DFT results

amorphous GaZnO_x (Ga/Zn = 2/1), Ga atom (bonded to 4 O; 3.99 Å from the defect) at interstitial H (charge -1; as a hydroxyl; nearest metals Zn at 2.3 Å, Ga at 2.4 Å, Ga at 2.5 Å, Zn at 2.6 Å and Ga at 3.3 Å) | r2SCAN (remark: not checked against measurements; a learned potential made the glass; it may ionize in a larger cell; metals trap two of the electrons; without the cell's charged background, about 0.2 eV higher per unit of positive charge; with the core hole its sign may differ) | initial-state chemical shift of the Ga 1s binding energy from its mean in the defect-free film: 0.45 eV | defect-induced initial-state shift in the Ga 1s binding energy of the same atom: 0.08 eV
breakdown of Co(CH₂CHCH₂)(CO)₂ already adsorbed on Co/Si-terminated CoSi₂(110) into Co(CO)₂* and CH₂CHCH₂* | rev-vdW-DF2 (remark: this method puts whole depositions too far uphill) | reaction energy at infinite separation of the adsorbed species: -0.23 eV
gallium(III) phosphide, Hᵢ-V_P pair, charge -1, spin 1/2, about Cs symmetry, nucleus: Ga with 4 P at 2.36 to 2.37 Å, 3.96 Å from the atom with the most spin, mean of 2 alike | PBEsol on HSE06 geometries | spin density integrated over the atom's Voronoi cell: 0.021 electrons
α-aluminium oxide, point defect Co_Al, μ_tot(q = 0) = 0 μB, μ_tot(q = -1) = 1 μB, q = -1 in a metastable atomic configuration | r2SCAN (remark: a lower electronic state was found; such energies were too low in their lab check) | vertical emission energy for radiative electron capture at charge state 0: 2.18 eV | vertical absorption energy for exciting an electron from the defect at charge -1 to the conduction band: 4.95 eV | vertical luminescence energy for valence-band hole capture, initial defect charge -1: 2.20 eV | vertical excitation energy from the VBM to the defect level, initial charge state 0: 4.97 eV
Si(110) covered with hydrogen except at the reacting site, band of the Si-C stretch of CH3 bonded to Si (mixed with the wag of SiH2 bonded to C and Ge; one mode per cell) at the reacting site after the step SiH3CH3(g) → SiH2CH3* + H* (at two bonded surface atoms (bare Ge and bare Ge)), in-plane cell area of 1.3 nm² | r²SCAN+rVV10 (remark: not checked against measurements; the product may have lower forms) | out-of-plane IR intensity per cell: 26 km/mol
gaseous GaCl2(hfac), name: dichloro(hexafluoroacetylacetonato)gallium | ωB97M-V//ωB97X-D3(BJ) | cation energy change on optimisation from the neutral molecule's geometry: -0.59 eV | energy change of the anion on relaxation from the neutral geometry: -0.54 eV
borophosphosilicate glass with three B and two P to 14 Si (modelled as Si28B6P4O75), reaction P-O + CH3OH → P-OCH3 + H-O of one molecule with one P-O bond, at one 1.57 Å bond picked as typical, with the attacked P bonded to 4 O, and the leaving O to 1 P and 1 Si at an angle of 123° to the bond | r²SCAN on r²SCAN+rVV10 geometries (remark: not checked against measurements; the glass is a bond-switching model) | E(pre-reaction complex) − E(empty glass) − E(free molecule): -0.28 eV
bare (0001)-oriented titanium surface, O atom (in C3H7O; bonded to C, and to 3 Ti of the surface) of reacted iPrOH (split into C3H7O (on Ti) and H (on Ti)), adsorbed at an areal density of 0.84/nm² | RPBE ΔSCF on r²SCAN+rVV10 geometries (remark: its lab check passed, but had no case like this; other products may be lower) | O 1s core-level binding energy (CLBE, Fermi-level reference, aligned to one measured peak): 532.18 eV
pristine rutile TiO₂(110), C atom (in C6H14N; bonded to H, N and 2 C; one of 2 alike) of the adsorbed product of the step SiH3(NiPr2) → SiH3* + NiPr2*, adsorbed at an areal density of 0.87/nm² | r²SCAN on r²SCAN+rVV10 geometries (remark: the product may have lower forms) | net Bader charge of the carbon atom in the ground state: 0.37 e | atoms-in-molecules (AIM) charge on C with the core vacancy present and its charge counted: -0.72 e | number of electrons gained by the adsorbate on core-hole formation from Bader analysis, which overestimates the charge transfer: 0.25
Rh(CH2CHCHCH2)Cp adsorbed on Rh(111) precovered with 5.7 NH per nm², in-plane cell area 1.57 nm² | RPBE//rev-vdW-DF2 (remark: the same calculation in rev-vdW-DF2 missed its lab check on clean surfaces) | formation energy (against Rh(CH2CHCHCH2)Cp(g)): 1.56 eV | adsorption energy penalty vs. the clean surface (positive = weaker binding): 2.13 eV
CuAu-I ordered In₀.₅Ga₀.₅As, point defect Ag_Ga, net magnetization 0 μB (q = 0), 1 μB (q = -1) | r2SCAN (remark: the spin is unsure) | total mass-weighted distortion ΔQ (0/-1): 1.16 amu^½ Å | largest atomic displacement between the 0 and -1 charge states: 0.03 Å
hafnium dioxide [Pca2₁], Oᵢ-Si_Hf pair, charge +2, at a 3-fold site of O, C1 symmetry, local vibrational mode: the highest of 4, an asymmetric O-O-Si stretch | r2SCAN (remark: its lab check passed, but had no case like this) | harmonic frequency: 949 1/cm | harmonic LVM frequency ω with ³⁰Si instead of ²⁸Si as the defect Si atom: 946 1/cm | harmonic wavenumber ν̃ of the doubly ¹⁸O-labelled defect (both ¹⁶O replaced): 919 1/cm | harmonic vibrational frequency with one ¹⁶O atom 1.46 Å from the defect's O replaced by ¹⁸O: 933 1/cm